Formula & Space group & System & Functional & Remark & Result \\
\hline
SiC & F-43m & N on C's site at the C core of the 30° Shockley partial, Burgers vector 1/6⟨112⟩, line along ⟨110⟩, glide plane (111), core structure: glide set, with its core atoms paired along the line, one defect per 12.3 Å of line & r²SCAN & not checked against measurements & Fermi level above the bulk VBM at which the defect at the core changes between charge states 0 and -1 1.40 eV \\
AlN & P6$_{3}$mc, #186 & Cd replacing Al at a screw-type threading dislocation with a c-type Burgers vector, Burgers vector [0001], line along [0001], lowest core structure found, one defect per 10.0 Å of line & r²SCAN & not checked against measurements & Fermi level above the bulk VBM at which the defect at the core changes between charge states 0 and -1 1.63 eV; charge transition level ε(0/-1) in the bulk, relative to the VBM 0.66 eV \\